Calculated properties

- amorphous mixed oxide of indium, gallium and zinc in the atomic proportions 1:3:6, O atom (of a hydroxyl; neighbours Zn at 1.94 Å (which has 4 O), Zn at 2.03 Å (5 O), Zn at 2.07 Å (4 O); H at 1.020 Å; 1.02 Å from the defect) at interstitial H (charge +1; as a hydroxyl; nearest metals Zn at 2.2 Å, Zn at 2.4 Å, Zn at 2.4 Å, Ga at 2.6 Å and Zn at 2.8 Å): r2SCAN with half a core hole (remark: such values missed their lab check; a learned potential made the glass; includes a lasting rearrangement of the glass) O K-edge absorption onset shift relative to the same atom without the defect 2.31 eV, O K-edge absorption centroid shift relative to the same atom without the defect 1.52 eV
- 4H-CSi, B replacing Si, 4H polytype, hexagonal (h) Si site, charge -1, no free-carrier scattering, averaged over directions: PBEsol (partly with r2SCAN force constants) + T-matrix and Boltzmann transport (remark: the same calculation in r2SCAN missed its lab check on dopants that give free carriers; the defect's scattering is probably a little low) 300 K lattice thermal conductivity at a defect density of 1E17 cm-3 425 W/mK, 300 K lattice thermal conductivity at a defect density of 1E18 cm-3 424 W/mK, lattice thermal conductivity (LTC) with 1 × 10^19 defects/cm^3 at room temperature 416 W/mK, phononic thermal conductivity at room temperature with 1 × 10²⁰ defects per cubic centimeter 357 W/mK, lattice thermal conductivity κL (300 K, 1e21 defects/cm³) 209 W/mK
- germanium and titanium co-doped ZrO2, monoclinic P21/c polymorph, 3.12% and 3.12% of cation sites respectively, stress-free, one quasi-random Zr30GeTiO64 cell: r2SCAN+rVV10 density ρ 5.781 g/cm^3, effective IR-active phonon frequency 343 cm⁻¹
- the reaction CH3CH2CH2CH* → CH3CH2CH2C* + H* on Sc/Si-terminated ScSi(010) (axes c < a < b): rev-vdW-DF2 (remark: this method missed its lab check; the program warned about an electronic state) forward activation barrier from the adsorbed reactant 0.85 eV
- Si-O bond-breaking step in wet etching of low-k OSG (modeled by the Si(CH3)2(OH)-OH cluster) by HF plus H3O⁺ in water, 3 further explicit waters, etchant at 1 mol/L, its parts already together, direct path with no adduct: B3LYP-D4/C-PCM (remark: this method missed its lab check) Gibbs free energy increase at 25 °C between the two points that define the ωB97M-V barrier 61.7 kJ/mol
- Na-substituted wurtzite Zn0.67Mg0.33O, 4.17% on cation sites, with 2.08% of O sites vacant to compensate, stress-free, one quasi-random Zn30Mg16Na2O47 cell, uniform polarization reversal through the layered hexagonal structure: r2SCAN+rVV10 mean anion displacement relative to the cations 1.161 Å, effective charge of an anion over its travel -2.01 e
- P4Rh6Sc (No. 174), r2SCAN structure: r²SCAN areal ballistic conductance for transport normal to the (0001) plane 0.359 ×10¹⁵ S/m², areal ballistic conductance for transport normal to the (10-10) plane 0.148 ×10¹⁵ S/m², areal ballistic conductance for transport normal to the (11-20) plane 0.152 ×10¹⁵ S/m², areal ballistic conductance for transport normal to the (10-11) plane 0.313 ×10¹⁵ S/m²
- Ru_4 on clean TiC(100), lowest form found, unreacted with the surface: r2SCAN+rVV10 (remark: this method missed its lab check; a much lower form may have been missed) energy gain per atom on clustering of isolated adatoms (positive if clustering is favorable) 0.96 eV, energy per atom relative to the bulk metal 1.42 eV, energy released per atom on forming the adsorbed cluster from free gas-phase atoms (positive if exothermic) 5.26 eV, energy required to break up into separate 2- and 2-atom clusters on the surface 2.28 eV
- one zinc atom on an unsupported 1H-WS2 monolayer with two neighbouring sulfur vacancies on the upper side: r2SCAN+rVV10 (remark: not checked against measurements; assumes that the spin changes freely) penetration barrier from above, relative to the landing site 3.78 eV, penetration barrier from below, relative to the landing site 3.27 eV
- amorphous mixed oxide of indium, gallium and zinc in the atomic proportions 2:1:1, O atom (bonded to 3 In; 3.68 Å from the defect) at an O vacancy holding two H (charge +2; as one H on metal and a hydroxyl; the missing O was bonded to 3 In and 1 Zn; nearest metals Zn at 1.8 Å, In at 2.1 Å, In at 2.4 Å, In at 2.4 Å and Ga at 3.8 Å): r²SCAN (remark: such values missed their lab check; a learned potential made the glass) ¹⁷O quadrupole coupling C_Q (eQV_zz/h) 3.35 MHz, ηQ 0.63
- a-Si2N2O, reaction Si-N + HBr → Si-Br + H-N of one molecule with one Si-N bond, at one 1.75 Å bond picked as typical, with the attacked Si bonded to 2 O and 2 N, and the leaving N to 3 Si at angles of 131° and 132° to the bond, with the molecule beside it, before it reacts: r2SCAN+rVV10 (remark: a learned potential made the glass) distance between the attacked Si and the leaving N 1.76 Å, Si–Br distance (attacked atom to the molecule's Br) 3.32 Å, d(Br_molecule–H_transferred) 1.43 Å, N(leaving)–H(transferred) distance 2.63 Å
- O vacancy holding two H in amorphous Ga2O3, Fermi level at the conduction band minimum, against ½O2 and ½H2: HSE (remark: a learned potential made the glass; not checked against measurements) formation energy standard deviation among defect sites, charge +2 0.25 eV, formation energy standard deviation among defect sites, charge 0 0.27 eV
- atomic silicon adsorbed as a layer on Cu(111), 0.9 nm² cell: rev-vdW-DF2 (remark: lies above a mixture of thinner and denser layers in rev-vdW-DF2) adlayer formation energy per adsorbate at 4.4/nm², with gaseous SiH4 and H2 as reference states -0.16 eV, adlayer formation energy per adsorbate at 6.7/nm², with gaseous SiH4 and H2 as reference states -0.19 eV, adlayer formation energy per adsorbate at 8.9/nm², with gaseous SiH4 and H2 as reference states -0.27 eV, adlayer formation energy per adsorbate at 11.1/nm², with gaseous SiH4 and H2 as reference states -0.34 eV
- amorphous AlOF, reaction Al* + 3 F* + 2 HNMe2(g) → Al vacancy + AlF(NMe2)2(g) + 2 HF(g) at a top Al atom (originally bonded to 4 F and 2 O), in a rebuilt form of the surface, 1.39 nm² cell: r2SCAN+rVV10 (remark: this method missed its lab check on which materials etch; one site of one small amorphous model) net reaction energy per atom removed 7.60 eV
- polar o-HfO2 co-doped on the cation sublattice with Gd (6.25%) and Nb (6.25%), stress-free, one quasi-random Hf28Gd2Nb2O64 cell, uniform polarization reversal through the tetragonal structure: GGA-PBEsol (remark: not checked against measurements) relative energy of the reversed state (initial state = 0, dopants not redistributed) -3.5 meV per formula unit, spontaneous polarization Ps (half the switched charge along c) 53.9 μC/cm²
- free-standing (100) slab of monoclinic (P21/c) Hf0.5Zr0.5O2 with 6 cation layers, Hf and Zr in alternate planes, with 1 HCl taken up on each face per 27 Å² cell: PBEsol on r2SCAN+rVV10 geometries (remark: not checked against measurements; sensitive to the arrangement of H) unsigned vacuum potential jump ΔV_vac between opposite faces 0.03 eV